HSE06-D3(BJ)//r2SCAN+rVV10 with a ωB97M-V cluster correction gives the etch step (*Ge)GeCl3 + Cl(g) → *Ge• + GeCl4(g) (Cl• breaking the last Ge-Ge back bond; once the site has reacted with 2 Cl2) on Si₀.₅Ge₀.₅(100) (2×1) reconstruction with one Cl on each atom of the dimers (starting bonds around one Ge of the site, in Å: r(Ge–Cl) = 2.17, 2.17 and 2.18, r(Ge–Ge) = 2.57, lateral cell area 1.22 nm²) (remark: r2SCAN+rVV10 missed its lab check on barriers; a lower path may exist; includes the strain of a crowded layer; one random arrangement of the alloy; semilocal DFT tends to lower or remove radicals' barriers) a barrier height measured from the adsorbed state of 0.56 eV and an E_a,overall (largest rise from any state to a later one, incl. desorption) of 0.56 eV. r2SCAN+rVV10 predicts that the reaction O-WF5* + AlEt3 → O-WEtF4* + AlEt2F (ligand swap with a co-reactant; following O-H* + WF6 → O-WF5* + HF; the grafted W is bonded to one O of the surface) on hydroxylated (101) surface of α-cristobalite SiO₂, 4.9 OH nm⁻², all single silanols (1.63 nm² surface cell) (remark: not checked against measurements; the saddle covers only part of the step) has a ΔE‡ (from the adsorbed state) of 0.46 eV, a saddle-point energy relative to the separated reactants of -0.82 eV, a reverse activation barrier measured from the adsorbed final state of 1.33 eV and an E_a,overall incl. desorption (largest energy increase from any state to a later one) of 1.65 eV. r2SCAN+rVV10 gives the etch step (*N)2(*NH)Si(NH2) + HF(g) → (*N)2SiF(NH2)···*NH2 (HF adding across the Si-N back bond (to *NH), with a neighbouring group of the surface as the proton's relay) on a-Si₃N₄ (NH₂ areal density = 4.3 nm⁻², NH areal density = 4.3 nm⁻²) (at the Si that starts bonded to N at 1.71, N at 1.71, N at 1.81 and N at 1.85 Å, 1.16 nm² cell) (remark: this method missed its lab check on barriers; a higher saddle may lie on the way; its edge-sharing tetrahedra may be unusually reactive; one patch of a glass that a learned potential made; one site of one small amorphous model; the saddle covers only a later part of the step; the surface is metastable, as it has a lower form) an E_act (measured from the beginning of the reaction pathway) of 1.55 eV and a relative TS energy (separated reactants = 0) of 0.62 eV. HSE06-D3(BJ)//r2SCAN+rVV10 gives the reaction SiCl2* → SiCl* + Cl* (decomposition of an adsorbed fragment; the group's Cl moves to a surface Si atom that is bonded to its site) bridging neighbouring atoms of two dimers in one row (Si and Si) on otherwise adsorbate-free Si(001)-(2×1) (2.36 nm² surface cell) (remark: r2SCAN+rVV10 missed its lab check on barriers; a state with two lone dangling bonds may have a lower, spin-polarized form; the saddle covers only part of the step) a forward activation energy of 0.58 eV and a ΔE‡_rev of 0.84 eV.